Simulation summary

With r2SCAN+rVV10 shifted to the HSE06 gap, we obtain for C₂₆H₂₇NO₄ (P1) a refractive index at 589 nm for light polarized at 48° to b of 1.72, a refractive index at 589 nm for light polarized at 51° to b of 1.72 and a RI at 589 nm (25° from the c axis) of 1.84.
With r2SCAN shifted to the HSE06 gap, we obtain for KTP-type RTP a n (E ∥ a, λ = 589 nm) of 1.83, a refractive index n along [010] at λ = 589 nm of 1.83 and a nc(589 nm) of 1.91. Experimentally, RbTiO(PO4) (Pna21) has a refractive index of 1.773 (single crystal, middle principal value) and a refractive index of 1.854 (single crystal, greatest principal value).
With r2SCAN shifted to the HSE06 gap, we obtain for Na₃AsOS₃ (Cmc2₁) a n (E ∥ a, λ = 589 nm) of 2.08, a refractive index n along [010] at λ = 589 nm of 2.04 and a nc(589 nm) of 1.87.
Calculations on CuYOTe (P4/nmm) with r2SCAN shifted to the HSE06 gap yield an ordinary refractive index at 589 nm of 3.10 and a nc(589 nm) of 3.03.
With r2SCAN+rVV10 shifted to the HSE06 gap, we obtain for InAuTe₂ (I-42m) an ordinary refractive index at 589 nm of 3.50 and a nc(589 nm) of 3.54. In the lab, InAuTe2 (chalcopyrite, I-42d) shows a refractive index of 3.3 (film, at 650 nm).
Calculations on Li2MnN2 (P-3m1) with r2SCAN shifted to the HSE06 gap yield an ordinary refractive index at 589 nm of 3.82 and a nc(589 nm) of 2.86.
Calculations on BaCaBiH (P4/nmm) with r2SCAN+rVV10 shifted to the HSE06 gap yield an ordinary refractive index at 589 nm of 3.23 and a nc(589 nm) of 3.92.
Calculations on AgFeO₂ (silver iron oxide) (C2/c) with r2SCAN+U shifted to the HSE06 gap yield a refractive index n along [010] at λ = 589 nm of 2.63, a refractive index at 589 nm for light polarized almost perpendicular to the bc plane of 2.64 and a RI at 589 nm (4° from the c axis) of 2.79.